Simulation summary

Formula  Space group  System  Theory  Remark  Result  experiment
monoclinic Fe2Sb2PS  Pm, no. 6  -  GGA-PBEsol  -  D_calc 7.220 g cm⁻³; mean NN distance 2.318 Å; cell length a 5.189 Å; unit-cell parameter b 3.111 Å; c-axis lattice parameter 5.959 Å; β (conventional cell) 90.58 deg  -
hexagonal Ni2SeS  P-6m2, no. 187  3:3 superlattice  GGA-PBE  -  D_calc 6.557 g cm⁻³; mean NN distance 2.437 Å; cell length a 3.567 Å; c-axis lattice parameter 15.75 Å; average bond length from S to its 6 closest atoms 2.415 Å; average bond length from Se to its 6 closest atoms 2.470 Å  -
orthorhombic NbWGe2Si2  Cmmm, no. 65  -  GGA-PBE  -  D_calc 8.785 g cm⁻³; mean NN distance 2.685 Å; cell length a 4.685 Å; unit-cell parameter b 8.221 Å; c-axis lattice parameter 4.694 Å; average bond length from Nb to its 10 closest atoms 2.712 Å  -
TaNbW2C2N2  Pmm2  3 + 3 superlattice  r2SCAN meta-GGA  -  D_calc 13.50 g cm⁻³; mean NN distance 2.209 Å; cell length a 2.859 Å; unit-cell parameter b 8.806 Å; c-axis lattice parameter 10.16 Å; average bond length from Ta to its 6 closest atoms 2.215 Å  -
hexagonal TaNbCN  P-6m2, no. 187  2:2 superlattice  GGA-PBEsol  -  D_calc 11.35 g cm⁻³; mean NN distance 2.215 Å; cell length a 2.979 Å; c-axis lattice parameter 11.42 Å; average bond length from N to its 6 closest atoms 2.238 Å; average bond length from C to its 6 closest atoms 2.232 Å  -
trigonal silver gallium ditelluride (AgGaTe2)  P3m1, no. 156  -  GGA-PBEsol  -  D_calc 5.923 g cm⁻³; mean NN distance 2.638 Å; cell length a 4.414 Å; c-axis lattice parameter 7.191 Å; average bond length from Ga to its 4 closest atoms 2.716 Å  AgGaTe2 (chalcopyrite, I-42d): density 6.05 g/cm³ (X-ray)
NaAgAuAs  C2/m  2 + 2 superlattice  GGA-PBE  -  D_calc 7.958 g cm⁻³; mean NN distance 2.671 Å; cell length a 6.617 Å; unit-cell parameter b 8.532 Å; c-axis lattice parameter 11.91 Å; β (conventional cell) 90.19 deg  -
trigonal MgSn2I3Br3  P-31m, no. 162  2:2 superlattice  DFT-LDA  -  D_calc 4.958 g cm⁻³; mean NN distance 2.819 Å; cell length a 7.271 Å; c-axis lattice parameter 12.91 Å; average bond length from Br to its 3 closest atoms 2.857 Å; average bond length from I to its 3 closest atoms 3.029 Å  -
HfZrNbN3  P3m1  -  GGA-PBE  -  D_calc 9.690 g cm⁻³; mean NN distance 2.242 Å; cell length a 3.203 Å; c-axis lattice parameter 7.807 Å; average bond length from Nb to its 6 closest atoms 2.250 Å  -
rhombohedral MnCoRu2O6  R3, no. 146  1:1 superlattice  GGA-PBE  not the ground state; doubtful  D_calc 6.709 g cm⁻³; mean NN distance 1.957 Å; cell length a 5.030 Å; c-axis lattice parameter 13.96 Å; average bond length from Mn to its 6 closest atoms 1.980 Å; average bond length from Co to its 6 closest atoms 2.076 Å  -
tetragonal In2Ga2Sb3P  P-42m, no. 111  2:2 superlattice  r2SCAN meta-GGA  -  D_calc 5.385 g cm⁻³; mean NN distance 2.591 Å; cell length a 6.164 Å; c-axis lattice parameter 12.42 Å; average bond length from In to its 4 closest atoms 2.743 Å; average bond length from Ga to its 4 closest atoms 2.617 Å  -
TiVGe2Si2  P2  2 + 2 superlattice  GGA-PBE  -  D_calc 5.750 g cm⁻³; mean NN distance 2.545 Å; cell length a 4.821 Å; unit-cell parameter b 8.601 Å; c-axis lattice parameter 4.822 Å; β (conventional cell) 119.9 deg  -
ZrSnSe2S2  P2/m  2 + 2 superlattice  r2SCAN+D3(BJ)  -  D_calc 4.855 g cm⁻³; mean NN distance 2.623 Å; cell length a 6.545 Å; unit-cell parameter b 3.716 Å; c-axis lattice parameter 12.15 Å; β (conventional cell) 91.14 deg  -
SnPb  P4/mmm  1 + 1 superlattice  GGA-PBE  -  D_calc 9.003 g cm⁻³; mean NN distance 3.480 Å; cell length a 3.480 Å; c-axis lattice parameter 4.963 Å; average bond length from Pb to its 12 closest atoms 3.490 Å; average bond length from Sn to its 12 closest atoms 3.490 Å  -
trigonal NaLiTeSe  P3m1, no. 156  2:2 superlattice  GGA-PBEsol  -  D_calc 3.921 g cm⁻³; mean NN distance 2.810 Å; cell length a 4.609 Å; c-axis lattice parameter 10.89 Å; average bond length from Te to its 7 closest atoms 3.008 Å; average bond length from Se to its 7 closest atoms 2.879 Å  -
tetragonal Y3SiGeF  P-4m2, no. 115  2:2 superlattice  GGA-PBEsol  -  D_calc 4.674 g cm⁻³; mean NN distance 2.594 Å; cell length a 3.924 Å; c-axis lattice parameter 17.84 Å; average bond length from Si to its 8 closest atoms 2.970 Å; average bond length from Ge to its 8 closest atoms 2.993 Å  -